DFT results

Crystal	Space group	System	Theory	Remark	Formation energy from the elements [eV/atom]	experiment
CrWMoO<sub>9</sub>	P2/m	-	PBEsol	-	-1.79	-
TaMoSSe<sub>3</sub>	P3m1	-	LDA	doubtful: it includes the strain energy of another functional's geometry	-0.83	-
Ti<sub>2</sub>TaMoSi<sub>4</sub>	Pmm2	-	r2SCAN+rVV10	doubtful: it includes the strain energy of another functional's geometry	-0.37	-
MgGa2As2	Cmmm	-	PET-OMat-S (machine-learned potential)	doubtful: it relaxed to a cell whose proportions differ from the given one's by over 8%	0.12	-
Mn<sub>2</sub>Co<sub>4</sub>SiSb	R-3m	-	PBE	doubtful: it includes the strain energy of another functional's geometry	-0.16	-
ordered GaSe<sub>0.625</sub>S<sub>0.375</sub>	P3m1	-	PBE+D3	doubtful: it includes the strain energy of another functional's geometry	-0.66	-
Ba<sub>2</sub>CrOF<sub>6</sub>	Cc	-	PBE+U	-	-3.55	-
ScInSi<sub>2</sub>O<sub>7</sub>	C2	-	MACE-MPA-0 (machine-learned potential)	-	-2.86	-
EuScMn<sub>4</sub>P<sub>4</sub>	P2/m	-	PBEsol	-	-0.83	-
Cu<sub>2</sub>ZnSiO<sub>4</sub>	P-3m1	-	optB88-vdW	doubtful: it includes the strain energy of another functional's geometry	-1.19	-
Co7Ge2Si2	P3m1	-	r²SCAN	doubtful: it includes the strain energy of another functional's geometry	-0.07	-
tetragonal MoMnB2	I-4m2	-	LDA	doubtful: it includes the strain energy of another functional's geometry	-0.52	-
Li2CrI6O18	P3	-	PBE+U	-	-1.14	-
W<sub>3</sub>TiS<sub>2</sub>Se<sub>6</sub>	Pm	-	PBE+D3(BJ)	-	-0.73	-
Sc<sub>2</sub>GaAl<sub>2</sub>As<sub>5</sub>	Imm2	-	PBE	doubtful: it includes the strain energy of another functional's geometry	-0.57	-
CuPt-ordered Ga<sub>0.5</sub>In<sub>0.5</sub>As	R3m	-	PBEsol	-	-0.23	-
TiAl3	Pmm2	-	PBE	doubtful: it includes the strain energy of another functional's geometry	-0.24	TiAl3 (DO22, I4/mmm): formation enthalpy -146.4 kJ/mol (298 K)
KBiS<sub>2</sub> (potassium bismuth sulfide)	R-3m	-	MACE-MPA-0 (machine-learned potential)	-	-0.81	-
Li<sub>2</sub>NbTaO<sub>6</sub>	R-3	R-3 order with 0% unlike pairs	PBE	-	-2.64	-
murashkoite (iron monophosphide)	-	-	PBEsol	-	-0.76	formation enthalpy -28 kcal/mol, or -0.607 eV/atom (298 K)
Cu2SnSiO4	P-3m1	-	SevenNet-l3i5 (machine-learned potential)	-	-0.96	-
KScN2I2	P4/mbm	-	TPSS	doubtful: it includes the strain energy of another functional's geometry	-0.94	-
Ga5P3As2	Imm2	-	PET-OMAD-S+D3(BJ) (machine-learned potential)	-	-0.33	-
CoCuAl	F-43m	-	LDA	doubtful: it includes the strain energy of another functional's geometry	0.25	-
ZrC (zirconium monocarbide)	P6<sub>3</sub>/mmc	-	RPBE	-	-0.78	ZrC (B1, Fm-3m): formation enthalpy -196.6 kJ/mol (298 K)
Lu3Sc5S	P-62m	-	PET-OMat-S (machine-learned potential)	-	-0.36	-
ordered Si<sub>0.375</sub>Ge<sub>0.625</sub>	P3m1	-	MS2	-	0.04	-
Mn<sub>2</sub>WO<sub>6</sub>	Cmce	-	PBE+U	-	-1.91	-
MgH<sub>2</sub>SO<sub>5</sub>	C2/c	-	PBE	doubtful: it includes the strain energy of another functional's geometry	-1.66	formation enthalpy -1602.1 kJ/mol (kieserite, 298 K)
BaSrHfPbO<sub>6</sub>	Pmm2	-	r²SCAN	doubtful: it includes the strain energy of another functional's geometry	-2.83	-
Y2In3N5	Immm	-	PBE	-	-0.68	-
Ga<sub>5</sub>AlAs<sub>6</sub>	P3m1	-	PBE	-	-0.36	-